Li2CrO4 (space group R-3) / RS-DDH / calculated width of the largest electronic gap close to EF 6.182 eV / calculated HOMO-LUMO gap 6.182 eV
Co₈ScMo₃ (space group C2), dopants far apart / DFT-PBEsol (remark: doubtful: the cells may be in different spin or electronic states, so their differences needn't come from the stated change) / pairwise interaction energy ΔE_int (positive = repulsive) -0.207 eV
Ni₂YbAsP (space group Fmm2) / DFT-r2SCAN / bulk modulus 122 GPa
AcHO2 (space group P21/m) / MACE-MPA-0 (machine-learned potential) / frequency of the lowest Γ-point optical mode (negative values denote imaginary frequencies) 88.20 1/cm
ZnHg₃CdSe₅ (space group Imm2), (100)-oriented surface, slab thickness = 8.5 Å / DFT-r2SCAN / average nearest-neighbor distance ⟨dNN⟩ 2.548 Å / slab thickness d between the centres of the outermost atoms 7.046 Å / shortest interatomic distance 2.404 Å
PdPt₄Fe (space group P4/mmm), (110)-oriented surface, slab thickness = 5.8 Å / PBEsol+DMFT / largest long-lived d-shell local moment in the paramagnetic state 2.893 Bohr magnetons / largest instantaneous d-shell moment m_inst 3.032 Bohr magnetons
W₂Sc₂C₃ (space group C2/m), (001)-oriented surface, slab thickness = 15.5 Å / HSE12 / work function Φ 4.49 eV
ordered Hf₀.₂Zr₀.₈Se₂ (space group C2/m), neutral selenium vacancy defect (site 1 of 5), relative to the pure elements, supercell of 30 atoms / r2SCAN+D3(BJ)-ATM / defect formation enthalpy ΔHf 3.66 eV
Sn₄PbTe₅ (space group C2/m), silver on the tin site (site 2 of 2), 1-in-12 replacement / PET-OMat-S (machine-learned potential) / ΔE_sub 0.45 eV
ZnRh₂Nb (space group I4/mmm), neutral rhodium-on-niobium antisite, simulation box of 32 atoms / DFT-HSE06 / DOS near EF (about ±0.4 eV) 0.303 states/eV per atom
TaNbMoP3 (space group Amm2), (010) surface, 6.5 Å film / r2SCAN+SOC (remark: doubtful: the cells may differ in a second way, such as a distortion that only some of them made, so their differences needn't come from the stated change) / DOS near EF (about ±0.2 eV) 0.559 states/eV per atom
TiNb₂Hf₄C₇ (space group Imm2), zirconium on the niobium site (site 1 of 2), 1-in-4 replacement / MS-PBEl / DOS near EF (about ±0.4 eV) 0.212 states/eV per atom
Li2O (space group Fm-3m), P substituting for O, 1 in 16 / DFT-PBEsol / total spin magnetic moment of the cell 1 Bohr magnetons / maximum site-projected spin moment 0.377 Bohr magnetons
La3Ga3Al8 (space group Immm), Pb substituting for Ga (12-fold site), 1 in 9 / SG4 / DOS near EF (about ±0.4 eV) 0.384 states/eV per atom
LaCa₄Sr₂ (space group P3m1), (11-20)-oriented surface, slab thickness = 9.7 Å / HISS (remark: doubtful: it includes the strain energy of another functional's geometry) / surface energy σ 0.46 J m⁻²
InTe (space group Fm-3m), Ru substituting for In, 1 in 16 / DFT-PBEsol / DOS near EF (about ±0.4 eV) 0.400 states/eV per atom